Calculated properties

We ran HSE12 on the (001) face of orthorhombic YScO3 (yttrium orthoscandate) (Pnma) (8.1-Å-thick slab) and found that its calculated band gap is 5.48 eV. As measured, YScO3 (phase not stated) has a band gap of 5.8 eV (film, co-sputtered on Ge).

When trigonal CaMg2SbAs (P3m1) is calculated with HLE17, the calculated band gap is 1.60 eV.

We ran HSE on the (100) surface of Hf2NiZnN (P4/nmm) (10.2 Å film) and found that its calculated band gap is 0.00 eV.

We ran HSE on a slab cut parallel to the (11-20) plane of Mo2C (molybdenum hemicarbide) (thickness: approx. 10 Å) and found that its calculated band gap is 0.00 eV.

When monoclinic Y3Au2Ge4 (C2/m) is calculated with GGA-PBEsol, the calculated band gap is 0.00 eV.

When orthorhombic TaAsTe (Immm) is calculated with HSE, the calculated band gap is 0.00 eV.

When orthorhombic MnNb2Ge (Ama2) is calculated with HSEsol, the calculated band gap is 0.00 eV.

We ran r²SCAN on tetragonal Mn4AlGa3Ge4 (I4mm) and found that its calculated band gap is 0.00 eV.